Within r2SCAN, an O atom (bonded to 1 In, 1 Ga and 1 Zn; 3.09 Å from the defect) at an O vacancy with one H 2.4 Å away (charge -1; as H on metal; the missing O was bonded to 1 Ga and 2 Zn; the metals nearest to the vacant site are Zn at 1.5 Å, Ga at 1.6 Å, Zn at 1.6 Å, Zn at 3.5 Å and Ga at 3.6 Å) in amorphous InGaZnO4 of low density (5.24 g/cm³) (remark: not checked against measurements; a learned potential made the glass; metals trap two of the electrons, and in HSE06 such forms are almost never as stable as charge +1; without the cell's charged background, about 0.2 eV higher per unit of positive charge; with the core hole its sign may differ) is found to have an initial-state contribution to the O 1s binding energy shift from the average over O atoms in the defect-free film of -0.11 eV and an initial-state O 1s core-level shift (CLS) from the same atom's binding energy in the pristine structure of -0.06 eV.

An O atom (bonded to 4 In; 3.66 Å from the defect) at interstitial H (charge -1; as a hydroxyl; nearest metals In at 2.3 Å, In at 2.7 Å, In at 2.7 Å, In at 2.8 Å and In at 3.1 Å) in In2O3 in the amorphous state was studied in r2SCAN (remark: not checked against measurements; a learned potential made the glass; it may ionize in a larger cell; metals trap two of the electrons, and in HSE06 such forms are almost never as stable as charge +1; includes a lasting rearrangement of the glass; without the cell's charged background, about 0.2 eV higher per unit of positive charge; with the core hole its sign may differ), where its initial-state contribution to the O 1s binding energy shift from the average over O atoms in the defect-free film equals -0.49 eV and its initial-state O 1s core-level shift (CLS) from the same atom's binding energy in the pristine structure equals -0.05 eV.

An O atom (bonded to 1 Ga and 2 Zn; 3.76 Å from the defect) at interstitial H (charge +1; as a hydroxyl; nearest metals Zn at 2.5 Å, Zn at 2.5 Å, Ga at 2.7 Å, Zn at 2.9 Å and Zn at 3.3 Å) in amorphous Ga-Zn mixed oxide with a molar Ga-to-Zn ratio of 1:5 was studied in r2SCAN (remark: not checked against measurements; a learned potential made the glass; without the cell's charged background, about 0.2 eV higher per unit of positive charge; with the core hole its sign may differ), where its initial-state contribution to the O 1s binding energy shift from the average over O atoms in the defect-free film equals -0.07 eV and its initial-state O 1s core-level shift (CLS) from the same atom's binding energy in the pristine structure equals 0.15 eV.

An O atom (bonded to 3 In; to 3 In and 1 Ga without the defect; 2.39 Å from the defect) at interstitial H (charge +1; as a hydroxyl; nearest metals Ga at 2.5 Å, In at 2.5 Å, In at 2.6 Å, In at 2.6 Å and In at 3.1 Å) in amorphous In-Ga mixed oxide with a molar In-to-Ga ratio of 3:1 was studied in r2SCAN (remark: not checked against measurements; a learned potential made the glass; without the cell's charged background, about 0.2 eV higher per unit of positive charge; with the core hole its sign may differ), where its initial-state contribution to the O 1s binding energy shift from the average over O atoms in the defect-free film equals -0.60 eV and its initial-state O 1s core-level shift (CLS) from the same atom's binding energy in the pristine structure equals -0.15 eV.

Within r2SCAN, an O atom (bonded to 3 In and 1 Zn; 2.91 Å from the defect) at interstitial H (charge -1; as a hydroxyl; nearest metals In at 2.7 Å, In at 2.7 Å, In at 2.7 Å, In at 2.8 Å and Ga at 3.1 Å) in amorphous In-Ga-Zn oxide (In:Ga:Zn = 3:1:1) (remark: not checked against measurements; a learned potential made the glass; metals trap two of the electrons, and in HSE06 such forms are almost never as stable as charge +1; includes a lasting rearrangement of the glass; without the cell's charged background, about 0.2 eV higher per unit of positive charge; with the core hole its sign may differ) is found to have an initial-state contribution to the O 1s binding energy shift from the average over O atoms in the defect-free film of 0.66 eV and an initial-state O 1s core-level shift (CLS) from the same atom's binding energy in the pristine structure of 0.09 eV.

Within r2SCAN, an O atom (bonded to 4 In; 3.35 Å from the defect) at an O vacancy (charge 0; the missing O was bonded to 3 In; nearest metals In at 1.8 Å, In at 1.9 Å, In at 2.2 Å, Zn at 3.4 Å and Zn at 3.5 Å) in amorphous In-Zn oxide (In:Zn = 5:1) (remark: not checked against measurements; a learned potential made the glass; it may ionize in a larger cell; includes a lasting rearrangement of the glass; with the core hole its sign may differ) is found to have an initial-state contribution to the O 1s binding energy shift from the average over O atoms in the defect-free film of 0.11 eV and an initial-state O 1s core-level shift (CLS) from the same atom's binding energy in the pristine structure of -0.14 eV.

An O atom (bonded to 1 In and 3 Ga; 3.18 Å from the defect) at interstitial H (charge -1; as H on metal; nearest metals In at 1.9 Å, In at 2.0 Å, Ga at 3.2 Å, Ga at 3.2 Å and In at 3.5 Å) in amorphous In-Ga mixed oxide with a molar In-to-Ga ratio of 1:2 was studied in r2SCAN (remark: not checked against measurements; a learned potential made the glass; usually not the lowest form at this charge; includes a lasting rearrangement of the glass; without the cell's charged background, about 0.2 eV higher per unit of positive charge; with the core hole its sign may differ), where its initial-state contribution to the O 1s binding energy shift from the average over O atoms in the defect-free film equals 0.20 eV and its initial-state O 1s core-level shift (CLS) from the same atom's binding energy in the pristine structure equals 0.27 eV.

Within r2SCAN, an O atom (bonded to 2 Ga and 1 Zn; 3.43 Å from the defect) at an O vacancy holding one H (charge +1; as H on metal; the missing O was bonded to 3 Ga; nearest metals Ga at 1.8 Å, Ga at 1.8 Å, Ga at 2.0 Å, Zn at 2.9 Å and Ga at 3.0 Å) in amorphous Ga-Zn oxide (Ga:Zn = 5:1) (remark: not checked against measurements; a learned potential made the glass; without the cell's charged background, about 0.2 eV higher per unit of positive charge; with the core hole its sign may differ) is found to have an initial-state contribution to the O 1s binding energy shift from the average over O atoms in the defect-free film of 0.35 eV and an initial-state O 1s core-level shift (CLS) from the same atom's binding energy in the pristine structure of -0.12 eV.

Within r2SCAN, an O atom (bonded to 3 In; 3.03 Å from the defect) at an O vacancy (charge 0; the missing O was bonded to 2 In, 1 Ga and 1 Zn; nearest metals In at 1.7 Å, Ga at 1.8 Å, Zn at 2.2 Å, In at 2.4 Å and In at 3.4 Å) in amorphous multicomponent oxide with In, Ga and Zn cations in a mole ratio of 3:2:1 (remark: not checked against measurements; a learned potential made the glass; with the core hole its sign may differ) is found to have an initial-state contribution to the O 1s binding energy shift from the average over O atoms in the defect-free film of -0.14 eV and an initial-state O 1s core-level shift (CLS) from the same atom's binding energy in the pristine structure of -0.02 eV.

Within r2SCAN, an O atom (bonded to 3 In and 1 Ga; 3.20 Å from the defect) at interstitial H (charge +1; as a hydroxyl; nearest metals Ga at 2.4 Å, In at 2.6 Å, Ga at 2.8 Å, Ga at 2.9 Å and In at 3.0 Å) in amorphous In-Ga mixed oxide with a molar In-to-Ga ratio of 2:1 (remark: not checked against measurements; a learned potential made the glass; without the cell's charged background, about 0.2 eV higher per unit of positive charge; with the core hole its sign may differ) is found to have an initial-state contribution to the O 1s binding energy shift from the average over O atoms in the defect-free film of 0.49 eV and an initial-state O 1s core-level shift (CLS) from the same atom's binding energy in the pristine structure of -0.18 eV.

Within r2SCAN, an O atom (bonded to 2 In and 1 Ga; 3.95 Å from the defect) at an O vacancy holding one H (charge -1; as H on metal; the missing O was bonded to 2 In and 2 Ga; nearest metals Ga at 1.9 Å, In at 2.1 Å, In at 2.2 Å, Ga at 2.3 Å and Ga at 3.6 Å) in amorphous In-Ga mixed oxide with a molar In-to-Ga ratio of 1:1 (remark: not checked against measurements; a learned potential made the glass; metals trap two of the electrons, and in HSE06 such forms are almost never as stable as charge +1; without the cell's charged background, about 0.2 eV higher per unit of positive charge; with the core hole its sign may differ) is found to have an initial-state contribution to the O 1s binding energy shift from the average over O atoms in the defect-free film of -0.63 eV and an initial-state O 1s core-level shift (CLS) from the same atom's binding energy in the pristine structure of 0.11 eV.

Within r2SCAN, an O atom (bonded to 2 In and 1 Ga; 2.86 Å from the defect) at interstitial H (charge +1; as a hydroxyl; nearest metals Zn at 2.4 Å, Zn at 2.5 Å, In at 2.6 Å, Ga at 2.6 Å and Ga at 2.8 Å) in amorphous In-Ga-Zn oxide (In:Ga:Zn = 4:1:1) (remark: not checked against measurements; a learned potential made the glass; without the cell's charged background, about 0.2 eV higher per unit of positive charge; with the core hole its sign may differ) is found to have an initial-state contribution to the O 1s binding energy shift from the average over O atoms in the defect-free film of -0.19 eV and an initial-state O 1s core-level shift (CLS) from the same atom's binding energy in the pristine structure of 0.08 eV.

An O atom (bonded to 3 In; 2.35 Å from the defect) at interstitial H (charge -1; as a hydroxyl; nearest metals Zn at 2.4 Å, Zn at 2.4 Å, In at 2.6 Å, In at 2.7 Å and Ga at 3.1 Å) in amorphous multicomponent oxide with In, Ga and Zn cations in a mole ratio of 5:1:6 was studied in r2SCAN (remark: not checked against measurements; a learned potential made the glass; it may ionize in a larger cell; metals trap two of the electrons, and in HSE06 such forms are almost never as stable as charge +1; without the cell's charged background, about 0.2 eV higher per unit of positive charge; with the core hole its sign may differ), where its initial-state contribution to the O 1s binding energy shift from the average over O atoms in the defect-free film equals -0.36 eV and its initial-state O 1s core-level shift (CLS) from the same atom's binding energy in the pristine structure equals 0.05 eV.

Within r2SCAN, an O atom (bonded to 1 In and 2 Ga; 3.37 Å from the defect) at an O vacancy (charge +2; the missing O was bonded to 1 In and 2 Ga; nearest metals Ga at 2.5 Å, In at 2.7 Å, In at 3.4 Å, Ga at 3.6 Å and Ga at 3.7 Å) in amorphous In-Ga mixed oxide with a molar In-to-Ga ratio of 1:5 (remark: not checked against measurements; a learned potential made the glass; includes a lasting rearrangement of the glass; without the cell's charged background, about 0.2 eV higher per unit of positive charge; with the core hole its sign may differ) is found to have an initial-state contribution to the O 1s binding energy shift from the average over O atoms in the defect-free film of -0.45 eV and an initial-state O 1s core-level shift (CLS) from the same atom's binding energy in the pristine structure of -0.11 eV.

Within r2SCAN, an O atom (bonded to 2 In and 1 Ga; 2.66 Å from the defect) at an O vacancy holding one H (charge -1; as H on metal; the missing O was bonded to 2 In and 2 Ga; nearest metals Ga at 1.8 Å, In at 2.4 Å, Ga at 2.5 Å, In at 3.1 Å and In at 3.3 Å) in amorphous In-Ga-Zn oxide (In:Ga:Zn = 2:3:1) (remark: not checked against measurements; a learned potential made the glass; it may ionize in a larger cell; metals trap two of the electrons, and in HSE06 such forms are almost never as stable as charge +1; without the cell's charged background, about 0.2 eV higher per unit of positive charge; with the core hole its sign may differ) is found to have an initial-state contribution to the O 1s binding energy shift from the average over O atoms in the defect-free film of 0.32 eV and an initial-state O 1s core-level shift (CLS) from the same atom's binding energy in the pristine structure of 0.24 eV.

Within r2SCAN, an O atom (bonded to 3 Ga; 3.64 Å from the defect) at interstitial H (charge -1; as H on metal; nearest metals Zn at 1.6 Å, Zn at 2.0 Å, Zn at 3.2 Å, Ga at 3.2 Å and Zn at 3.5 Å) in amorphous Ga-Zn oxide (Ga:Zn = 1:1) (remark: not checked against measurements; a learned potential made the glass; usually not the lowest form at this charge; without the cell's charged background, about 0.2 eV higher per unit of positive charge; with the core hole its sign may differ) is found to have an initial-state contribution to the O 1s binding energy shift from the average over O atoms in the defect-free film of 0.08 eV and an initial-state O 1s core-level shift (CLS) from the same atom's binding energy in the pristine structure of 0.06 eV.

An O atom (neighbours Zn at 1.92 Å (which has 4 O), In at 2.16 Å (5 O), Zn at 2.29 Å (5 O), In at 2.30 Å (6 O); 3.09 Å from the defect) at an O vacancy holding one H (charge +1; as H on metal; the missing O was bonded to 1 In, 1 Ga and 2 Zn; nearest metals Ga at 1.8 Å, Zn at 2.2 Å, In at 2.5 Å, Zn at 2.9 Å and Ga at 3.2 Å) in amorphous In-Ga-Zn oxide (In:Ga:Zn = 1:1:2) was studied in r2SCAN (remark: not checked against measurements; a learned potential made the glass; without the cell's charged background, about 0.2 eV higher per unit of positive charge; with the core hole its sign may differ), where its initial-state contribution to the O 1s binding energy shift from the average over O atoms in the defect-free film equals -0.29 eV and its initial-state O 1s core-level shift (CLS) from the same atom's binding energy in the pristine structure equals 0.65 eV.

An O atom (of a hydroxyl; neighbours Zn at 1.99 Å (which has 4 O), Zn at 2.04 Å (4 O), Zn at 2.16 Å (5 O); H at 1.024 Å; 1.02 Å from the defect) at interstitial H (charge +1; as a hydroxyl; nearest metals Zn at 2.2 Å, Zn at 2.4 Å, Zn at 2.5 Å, Zn at 2.6 Å and Zn at 3.0 Å) in amorphous In-Zn mixed oxide with a molar In-to-Zn ratio of 1:5 was studied in r2SCAN (remark: not checked against measurements; a learned potential made the glass; includes a lasting rearrangement of the glass; without the cell's charged background, about 0.2 eV higher per unit of positive charge; with the core hole its sign may differ), where its initial-state contribution to the O 1s binding energy shift from the average over O atoms in the defect-free film equals 0.72 eV and its initial-state O 1s core-level shift (CLS) from the same atom's binding energy in the pristine structure equals 0.75 eV.

An O atom (bonded to 1 In, 1 Ga and 2 Zn; 3.18 Å from the defect) at an O vacancy (charge 0; the missing O was bonded to 2 Ga and 2 Zn; nearest metals Ga at 1.3 Å, Zn at 1.8 Å, Zn at 2.0 Å, Ga at 2.4 Å and Ga at 3.2 Å) in amorphous multicomponent oxide with In, Ga and Zn cations in a mole ratio of 1:2:1 was studied in r2SCAN (remark: not checked against measurements; a learned potential made the glass; includes a lasting rearrangement of the glass; with the core hole its sign may differ), where its initial-state contribution to the O 1s binding energy shift from the average over O atoms in the defect-free film equals -0.03 eV and its initial-state O 1s core-level shift (CLS) from the same atom's binding energy in the pristine structure equals -0.06 eV.

An O atom (bonded to 1 In, 1 Ga and 1 Zn; 2.77 Å from the defect) at an O vacancy holding one H (charge -1; as H on metal; the missing O was bonded to 2 Ga and 1 Zn; nearest metals Zn at 1.6 Å, Ga at 1.7 Å, Ga at 1.9 Å, Ga at 3.2 Å and Ga at 3.2 Å) in amorphous In-Ga-Zn oxide (In:Ga:Zn = 1:4:1) was studied in r2SCAN (remark: not checked against measurements; a learned potential made the glass; metals trap two of the electrons, and in HSE06 such forms are almost never as stable as charge +1; without the cell's charged background, about 0.2 eV higher per unit of positive charge; with the core hole its sign may differ), where its initial-state contribution to the O 1s binding energy shift from the average over O atoms in the defect-free film equals 0.07 eV and its initial-state O 1s core-level shift (CLS) from the same atom's binding energy in the pristine structure equals 0.16 eV.

Within r2SCAN, an O vacancy holding one H (charge +1) in amorphous multicomponent oxide with In, Ga and Zn cations in a mole ratio of 1:1:4 (remark: not checked against measurements; a learned potential made the glass; without the cell's charged background, about 0.2 eV higher per unit of positive charge; with the core hole its sign may differ; some sites include a lasting rearrangement of the glass) is found to have an initial-state O 1s binding energy shift (averaged over O atoms within 4 Å of the defect, relative to the same atoms in the defect-free structure, mean of 18 sites) of 0.12 eV, an initial-state O 1s binding energy shift (averaged over O atoms within 4 Å of the defect, relative to the same atoms in the defect-free structure, minimum of 18 sites) of -0.30 eV and an initial-state chemical shift of the O 1s binding energy (average for neighbouring O atoms up to 4 Å from the defect, relative to their own defect-free values, upper end of the range over 18 sites) of 0.34 eV.

Within r2SCAN, an O atom (bonded to 1 Ga and 3 Zn; 3.43 Å from the defect) at an O vacancy holding one H (charge +1; as H on metal; the missing O was bonded to 1 Ga and 2 Zn; nearest metals Ga at 1.7 Å, Zn at 1.9 Å, Zn at 3.3 Å, Zn at 3.3 Å and Ga at 3.3 Å) in amorphous Ga-Zn mixed oxide with a molar Ga-to-Zn ratio of 1:2 (remark: not checked against measurements; a learned potential made the glass; without the cell's charged background, about 0.2 eV higher per unit of positive charge; with the core hole its sign may differ) is found to have an initial-state contribution to the O 1s binding energy shift from the average over O atoms in the defect-free film of -0.04 eV and an initial-state O 1s core-level shift (CLS) from the same atom's binding energy in the pristine structure of 0.03 eV.

An O atom (bonded to 2 Ga and 2 Zn; 3.47 Å from the defect) at an O vacancy holding one H (charge +1; as H on metal; the missing O was bonded to 2 Ga and 2 Zn; nearest metals Zn at 1.7 Å, Ga at 1.9 Å, Ga at 2.3 Å, Zn at 2.4 Å and Ga at 3.4 Å) in amorphous multicomponent oxide with In, Ga and Zn cations in a mole ratio of 1:3:2 was studied in r2SCAN (remark: not checked against measurements; a learned potential made the glass; without the cell's charged background, about 0.2 eV higher per unit of positive charge; with the core hole its sign may differ), where its initial-state contribution to the O 1s binding energy shift from the average over O atoms in the defect-free film equals 0.20 eV and its initial-state O 1s core-level shift (CLS) from the same atom's binding energy in the pristine structure equals -0.21 eV.

Within r2SCAN, an O atom (bonded to 1 In and 3 Zn; to 1 In and 2 Zn without the defect; 3.95 Å from the defect) at an O vacancy (charge +2; the missing O was bonded to 1 In and 2 Zn; nearest metals Zn at 2.1 Å, Zn at 2.1 Å, In at 2.5 Å, In at 3.4 Å and Zn at 3.5 Å) in amorphous In-Zn mixed oxide with a molar In-to-Zn ratio of 1:1 (remark: not checked against measurements; a learned potential made the glass; without the cell's charged background, about 0.2 eV higher per unit of positive charge; with the core hole its sign may differ) is found to have an initial-state contribution to the O 1s binding energy shift from the average over O atoms in the defect-free film of -0.22 eV and an initial-state O 1s core-level shift (CLS) from the same atom's binding energy in the pristine structure of -0.01 eV.